Calculated properties

When Cu$_3$PAs [#25] is calculated with PBE, the average DOS within approximately ±0.2 eV of the Fermi level is 0.526 states/eV per atom, the Hill shear modulus is 13.58 GPa and the Hill-averaged Young's modulus is 38.65 GPa.
When Ta$_3$Ge$_4$Si$_2$ [#21] (+1% uniaxial strain along [001]) is calculated with PBEsol, the average DOS within approximately ±0.2 eV of the Fermi level is 0.393 states/eV per atom, the E(ε) − E(0) is 1.882 meV atom⁻¹ and the axial stress under uniaxial loading (tensile positive) is 4.051 GPa.
We ran WC on GaB$_2$N$_2$Sb [#156] and found that its average DOS within approximately ±0.2 eV of the Fermi level is 0.158 states/eV per atom.
When Ti$_3$NiSi$_4$ [#6] is calculated with WC, the average DOS within approximately ±0.2 eV of the Fermi level is 0.479 states/eV per atom.
When fcc Ir is calculated with r²SCAN, the average DOS within approximately ±0.2 eV of the Fermi level is 0.882 states/eV per atom, the average Fermi velocity is 8.176 10⁵ m/s and the melting temperature is 2352 K. In the lab, Ir (Fm-3m) shows a melting point of 2454 °C (fcc).
When Ba$_2$Mn$_3$As$_2$O$_2$ [#119] (-3% uniaxial strain along [110]) is calculated with r²SCAN, the average DOS within approximately ±0.2 eV of the Fermi level is 0.298 states/eV per atom and the largest local magnetic moment (spin contribution) is 4.072 Bohr magnetons.
When Al$_5$Co$_2$MnPtIr [#6] is calculated with PBEsol, the average DOS within approximately ±0.2 eV of the Fermi level is 0.431 states/eV per atom, the spin polarization around the Fermi energy is -40.40 % and the largest local magnetic moment (spin contribution) is 1.064 Bohr magnetons.
We ran r²SCAN on CoNi$_3$GeSi$_3$ [#6] (+2% biaxial strain in the (001) plane) (remark: doubtful: the average over energy may be far from the value at the Fermi level itself, and can even change the other way) and found that its average DOS within approximately ±0.2 eV of the Fermi level is 0.276 states/eV per atom.
When PdPtTe$_2$ [#164] is calculated with revPBE, the average DOS within approximately ±0.2 eV of the Fermi level is 0.535 states/eV per atom.
We ran PBEsol on Ta$_3$W$_2$Pt$_5$ [#123] (-2.25% biaxial strain in the (001) plane) and found that its average DOS within approximately ±0.2 eV of the Fermi level is 0.668 states/eV per atom, its E(ε) − E(0) is 25.18 meV atom⁻¹ and its average of the two in-plane principal stresses (tension taken as positive) is -11.47 GPa.
We ran LDA on ordered PbGe$_{0.25}$Sn$_{0.75}$ [#3] (-2% uniaxial strain along [001]) and found that its average DOS within approximately ±0.2 eV of the Fermi level is 0.121 states/eV per atom, its E(ε) − E(0) is 1.513 meV atom⁻¹ and its axial stress under uniaxial loading (tensile positive) is -0.739 GPa.
We ran r²SCAN on HfNiGe$_2$Si$_2$ [#22] and found that its average DOS within approximately ±0.2 eV of the Fermi level is 0.536 states/eV per atom.
We ran r²SCAN on AgZn3 [P-6m2] (+3.6% biaxial strain in the (0001) plane) (remark: doubtful) and found that its average DOS within approximately ±0.2 eV of the Fermi level is 0.237 states/eV per atom, its average Fermi velocity is 10.96 10⁵ m/s and its E(ε) − E(0) is 19.23 meV atom⁻¹.
When ZrMoCN [P3m1] (+3% uniaxial strain along [0001]) is calculated with r2SCAN+rVV10, the average DOS within approximately ±0.2 eV of the Fermi level is 0.721 states/eV per atom and the average Fermi velocity is 3.112 10⁵ m/s.
We ran PBEsol on La$_2$Li$_3$Ag [#166] and found that its average DOS within approximately ±0.2 eV of the Fermi level is 1.146 states/eV per atom.
When ScGe$_2$InTe$_5$ [#156] (at 1 GPa) is calculated with rSCAN, the average DOS within approximately ±0.2 eV of the Fermi level is 0.377 states/eV per atom.
When Hg$_2$BiCl [#160] is calculated with LAK, the average DOS within approximately ±0.2 eV of the Fermi level is 0.195 states/eV per atom.
When Ti3Ni3Al2 [Pm] (+2% uniaxial strain along [001], other dimensions held) is calculated with PBE, the average DOS within approximately ±0.2 eV of the Fermi level is 0.896 states/eV per atom.
We ran PBE on MgLaHg$_2$ [#225] and found that its average DOS within approximately ±0.2 eV of the Fermi level is 0.496 states/eV per atom and its average Fermi velocity is 7.150 10⁵ m/s.
We ran rSCAN on CoAuCu [#156] (at 10 GPa) and found that its average DOS within approximately ±0.2 eV of the Fermi level is 0.575 states/eV per atom and its largest local magnetic moment (spin contribution) is 1.962 Bohr magnetons.
We ran LDA (VWN) on HfVGe$_2$ [#166] and found that its average DOS within approximately ±0.2 eV of the Fermi level is 0.798 states/eV per atom, its average Fermi velocity is 2.693 10⁵ m/s and its largest local magnetic moment (spin contribution) is 0.000 Bohr magnetons.
We ran PBE+D3(BJ) on moncheite (PtTe$_2$) and found that its average DOS within approximately ±0.2 eV of the Fermi level is 0.420 states/eV per atom.
When Zn$_3$PSb [#25] is calculated with PBEsol+D3(BJ), the average DOS within approximately ±0.2 eV of the Fermi level is 0.177 states/eV per atom.
We ran PBE on rutile WO2 [P42/mnm] (+3% biaxial strain in the (001) plane) and found that its average DOS within approximately ±0.2 eV of the Fermi level is 0.231 states/eV per atom.